DFT results

InGaZnO4 in a low-density amorphous state at 5.24 g/cm³, O atom (neighbours Zn at 1.95 Å (which has 4 O), Zn at 1.97 Å (4 O), In at 2.12 Å (6 O), In at 2.37 Å (6 O); 2.49 Å from the defect) at interstitial H (charge 0; as H on metal; nearest metals Zn at 1.8 Å, In at 2.4 Å, Zn at 2.6 Å, In at 2.7 Å and Zn at 2.8 Å)
functional: HSE06 on r2SCAN geometries
remark: a learned potential made the glass; the structure isn't a minimum in HSE06; this form is never the stable one in HSE06
isotropic ¹⁷O hyperfine coupling: -31.1 MHz
principal ¹⁷O hyperfine value (smallest in size): -14.3 MHz
principal ¹⁷O hyperfine value (middle in size): -14.5 MHz
principal ¹⁷O hyperfine value (largest in size): -64.4 MHz

amorphous 1:3:6 indium-gallium-zinc oxide, O atom (neighbours Ga at 1.87 Å (which has 3 O), Zn at 1.99 Å (4 O), Zn at 2.07 Å (4 O), In at 2.50 Å (6 O); 1.61 Å from the defect) at an O vacancy (charge +1; the missing O was bonded to 2 Ga and 1 Zn; nearest metals Ga at 1.1 Å, Ga at 2.1 Å, Zn at 2.4 Å, Zn at 3.1 Å and Zn at 3.6 Å)
functional: LAK on r2SCAN geometries
remark: not checked against measurements; a learned potential made the glass; this form is never the stable one in HSE06
isotropic ¹⁷O hyperfine coupling: -41.3 MHz
principal ¹⁷O hyperfine value (smallest in size): -25.4 MHz
principal ¹⁷O hyperfine value (middle in size): -25.7 MHz
principal ¹⁷O hyperfine value (largest in size): -72.7 MHz